Calculated properties

PBEsol run on orthorhombic Y2PF3 in Cmmm, No. 65, Va_F^{0} center (site 1 of 2), 24-atom host supercell, chemical potentials taken from the elemental phases finished: defect formation energy = 5.7 eV
r2SCAN run on trigonal YInAlN3 in P3m1, No. 156, Al_i^{0} center, 24-atom host supercell, chemical potentials taken from the elemental phases (remark: doubtful: it includes the strain energy of another functional's geometry) finished: defect formation energy = 4.7 eV
PBEsol run on tetragonal Cu2GaBSe4 in I-4, No. 82, O_i^{0} center, 32-atom host supercell, chemical potentials taken from the elemental phases finished: defect formation energy = -1.2 eV
PBE run on trigonal NbMoCN in P3m1, No. 156, Va_Mo^{0} center, 36-atom host supercell, chemical potentials taken from the elemental phases finished: defect formation energy = 2.8 eV
PBEsol run on orthorhombic TaWMo2P4 in Amm2, No. 38, Va_Mo^{0} center (site 1 of 2), 24-atom host supercell, chemical potentials taken from the elemental phases finished: defect formation energy = 2.3 eV
MACE-MPA-0+D3(BJ) (machine-learned potential) run on half-Heusler YPtBi, Pt_Bi^{0} center, 24-atom host supercell, chemical potentials taken from the elemental phases finished: defect formation energy = 1.7 eV
r2SCAN run on CdAlInTe4 in I-4, neutral Cd vacancy, 35-atom cell, from the pure elements finished: defect formation energy = 2.7 eV
PBEsol run on Hf2Ti2CN3 in R-3m, neutral C vacancy, 32-atom cell, from the pure elements finished: defect formation energy = 1.2 eV
PBE+D3(BJ) run on ZrTiSe2Te2 in P2/m, neutral Zr vacancy, under -0.8% of biaxial strain in the (001) plane (on the ordered crystal's own axes), 24-atom cell, from the pure elements finished: defect formation energy = 4.7 eV
MACE-MPA-0 (machine-learned potential) run on trigonal ordered Ga0.5Al0.5N in P3m1, No. 156, Ga_i^{0} center, 48-atom host supercell, chemical potentials taken from the elemental phases finished: defect formation energy = 6.7 eV
LDA run on face-centered cubic La, O_i^{0} center, 36-atom host supercell, chemical potentials taken from the elemental phases (remark: doubtful: it includes the strain energy of another functional's geometry) finished: defect formation energy = -5.8 eV
SevenNet-l3i5+D3(BJ) (machine-learned potential) run on trigonal Se in P3221, neutral O interstitial, 27-atom cell, from the pure elements finished: defect formation energy = -0.4 eV
LAK run on cubic ordered Zr0.25Ti0.75N in Pm-3m, No. 221, Va_Ti^{0} center, 32-atom host supercell, chemical potentials taken from the elemental phases (remark: doubtful: it includes the strain energy of another functional's geometry) finished: defect formation energy = 2.1 eV
PBE run on orthorhombic BAlAsSb in Pmm2, No. 25, Va_As^{0} center, 32-atom host supercell, chemical potentials taken from the elemental phases (remark: doubtful: it includes the strain energy of another functional's geometry) finished: defect formation energy = 0.4 eV
PBEsol run on cubic ScNi2 in Fd-3m, No. 227, Va_Sc^{0} center, Ni-rich limit, 24-atom supercell finished: defect formation energy = 0.5 eV
PET-OMAD-S (machine-learned potential) run on C14 ZrAl2 in P63/mmc, No. 194, Va_Zr^{0} center, Al-rich limit, 36-atom supercell finished: defect formation energy = 1.4 eV